DFT results

According to PBE against the same mixture, Cs4SrCl6 (R-3c) (compare: mixture) has an E(compound) − E(competing-phase mixture) in DFT-PBE of -40 meV per atom.
According to PBE against the same mixture, Y3Ag3Sn2Se8 (R-3m) (compare: mixture) has an E(compound) − E(competing-phase mixture) in DFT-PBE of 51 meV per atom.
At the PBE against the same mixture level, Gd(OH)3·H2O (P21) (compare: mixture) shows an E(compound) − E(competing-phase mixture) in DFT-PBE of 11 meV per atom.
At the PBE against the same mixture level, NiBO3 (R-3) (compare: mixture) shows an E(compound) − E(competing-phase mixture) in DFT-PBE of 66 meV per atom.
At the PBE against the same mixture level, Na2ZnSnS4 (I-4) (compare: mixture) shows an E(compound) − E(competing-phase mixture) in DFT-PBE of 8 meV per atom.
According to PBE against the same mixture, VWC2 (P6_3/mmc) (compare: mixture) has an E(compound) − E(competing-phase mixture) in DFT-PBE of 36 meV per atom.
At the PBE against the same mixture level, Rb2NiMnBr6 (Fm-3m) (compare: mixture) shows an E(compound) − E(competing-phase mixture) in DFT-PBE of 28 meV per atom.
According to PBE against the same mixture, ZnTi(BO3)2 (R-3) (compare: mixture) has an E(compound) − E(competing-phase mixture) in DFT-PBE of 56 meV per atom.